First-principles data

1. amorphous WO3 with an OH density of 4.1 nm⁻², as a model of native W oxide, reaction O-H* + MoO2Cl2 → O-MoO2Cl* + HCl at a full inhibitor layer of trimethoxy(propyl)silane (bound by Si(nPr)(OMe)3 + H* → SiC5H13O2* + CH4O; 2.0 per nm²), in-plane cell area 1.46 nm²: r²SCAN+rVV10 (remark: not checked against measurements; a product has no bond to the surface, and might desorb; a surface atom is drawn up, over an unknown barrier; one patch of a glass that a learned potential made) energy change of reaction from isolated reactants to adsorbed products 0.26 eV
2. pristine Ru(10-10), reaction MoOCl4 → MoCl4* + O*, in-plane cell area 0.92 nm²: RPBE//r²SCAN+rVV10 (remark: not checked against measurements; its electronic state is in doubt; r2SCAN+rVV10's magnetism here may be an artefact) ΔEr for forming the adsorbed products from the non-interacting reactants, with the surface annealed -3.85 eV
3. SiO2(101) (α-cristobalite, 4.9 surface Cl/nm²), reaction MoCl5 → MoCl4* + Cl* (opening one of the surface's Si-O bonds), in-plane cell area 1.63 nm²: rev-vdW-DF2//r²SCAN+rVV10 (remark: not checked against measurements) energy change of reaction from isolated reactants to adsorbed products 1.56 eV
4. amorphous HfO2 with 6.7 OH per nm², reaction [C6H6N]* + ZrCl4 → Cl* + [C6H6N]ZrCl3 at a full inhibitor layer of aniline (bound by aniline + OH* → C6H6N* + H2O; 4.2 per nm²), less one molecule per cell,, 1.19 nm² cell: HSE06-D3(BJ)//r²SCAN+rVV10 (remark: not checked against measurements; one patch of a glass that a learned potential made) energy of the separated products relative to the separated reactants 0.23 eV